Calculations on Co5RuCu (I4mm) with DFT-PBEsol yield a near-Fermi-level density of states (DOS, window half-width ≈ 0.2 eV) of 1.113 states/eV per atom, a spin polarization near the Fermi level of -40.99 % and a maximum local spin moment of 1.707 μ_B.
Calculations on TaW2Mo5 (I4/mmm) with DFT (r2SCAN) yield a mean atomic volume of 15.9 Å³ per atom.
With PBEsol+D3(BJ), we obtain for LiHgSeH (R-3m) (remark: doubtful: it includes the strain energy of another functional's geometry) a ΔH_f of -0.29 eV atom⁻¹.
Calculations on MnPb4S2Te3 (I4mm) with PET-OMat-S (machine-learned potential) yield a mean atomic volume of 30.5 Å³ per atom.
With r²SCAN+rVV10, we obtain for SiGe2C (P3m1) a density of 4.330 g/cm3, an average nearest-neighbor distance of 2.141 Å, an a of 3.708 Å, a lattice parameter c of 11.94 Å and an average of the 4 shortest interatomic distances from the Si site of 2.319 Å.
With mTASK, we obtain for C20H17N3O3 (P1) (at 0.5 GPa) (remark: doubtful) a harmonic mean of the directional hole effective masses of 5.870 m_e.
Calculations on Pb4Sn2Se5Te (P3m1) (under 4 GPa) with DFT-PBEsol yield a relative volume change of -6.476 %.
Calculations on AgCuHgGeS4 (I-4) (ε_[100] = -1%, uniaxial) with hybrid DFT (HSE06) yield a mean atomic volume of 21.6 Å³ per atom.
With DFT-PBEsol, we obtain for GeZr6C6Sn (R3m) a near-Fermi-level density of states (DOS, window half-width ≈ 0.4 eV) of 0.267 states/eV per atom.
Calculations on CrB-type ScSi (Cmcm) (at 8 GPa) with MS1 yield a mean atomic volume of 17.1 Å³ per atom.
Calculations on PtPd3Co4 (I4/mmm) with DFT (r2SCAN) yield a near-Fermi-level density of states (DOS, window half-width ≈ 0.2 eV) of 0.852 states/eV per atom, a spin polarization near the Fermi level of -64.42 % and a maximum local spin moment of 2.128 μ_B.
Calculations on TiPtAl2 (P4/mmm) with MS-PBEl yield a mean atomic volume of 15.3 Å³ per atom.
With vdW-DF-C09, we obtain for CdHgSe2 (Imma) (remark: doubtful: it includes the strain energy of another functional's geometry) a ΔH_f of -0.38 eV atom⁻¹.
With DFT-PBEsol, we obtain for ZnVPO6 (Cm) an average electron effective mass of 2.16 m_e.
With hybrid DFT (HSE06), we obtain for ZnAlSbSe (R3m) (using the CdAlSbSe cell parameters) a calculated energy band gap of 0.79 eV.
Calculations on TaMoSSe3 (P-3m1) (under 8 GPa) with DFT (LDA) yield a mean atomic volume of 17.5 Å³ per atom.